Calculated properties

transition-state theory on r2SCAN+rVV10 run on single Ru adatom on Ru(0001) at +1.5% biaxial strain (remark: not checked against measurements) finished: rate per path of hopping in the easiest direction (25 °C) = 4200 s⁻¹, rate per path of hopping in the easiest direction (100 °C) = 270000 s⁻¹, rate per path of hopping in the easiest direction (250 °C) = 3e+07 s⁻¹, rate per path of hopping in the easiest direction (400 °C) = 4.1e+08 s⁻¹